Ir4SiGe in Pmn21 by DFT (PBEsol) -> V/N 13.8 Å³/atom
Co₃IrSb₄Ti₄ in P4̄3m by DFT (PBEsol) -> strong-absorption onset (α = 10 μm⁻¹) 1.725 eV, optical reflectance for 589 nm light 61.81 %, real refractive index (193 nm) 1.614, extinction coefficient k at 193 nm 2.065